Computed values

Crystal	Symmetry	System	Theory	Remark	Result
ordered Hg0.2Cd0.8Te	R3m, #160	Zn at an interstitial site (Zn_{i})	r2SCAN+rVV10	with one Hg atom pushed out of its site	ΔV on adding one Zn atom 12.3 Å^3
inverse spinel Zn2SnO4	Imma, #74	native Zn interstitial (Zn_{i})	r2SCAN	-	ΔV on adding one Zn atom 24.5 Å^3; change in total magnetic moment of the cell on adding one Zn atom 0.00 Bohr magnetons
Pb2ZrTiO6	P4mm	interstitial Zn	r2SCAN	-	ΔV on adding one Zn atom 11.3 Å^3; change in total magnetic moment of the cell on adding one Zn atom 1.9 Bohr magnetons
AgIn3P2Te2	P-4m2	interstitial Zn	r2SCAN+rVV10	-	ΔV on adding one Zn atom 17.2 Å^3; change in total magnetic moment of the cell on adding one Zn atom 0.00 Bohr magnetons
CeMn2Ge4O12	P4/nbm	interstitial Zn	r2SCAN+U	-	ΔV on adding one Zn atom 8.6 Å^3; change in total magnetic moment of the cell on adding one Zn atom 0.01 Bohr magnetons
AgTaO3	R-3c, #167	Zn at an interstitial site (Zn_{i})	r2SCAN	-	ΔV on adding one Zn atom 15.8 Å^3; change in total magnetic moment of the cell on adding one Zn atom 0.00 Bohr magnetons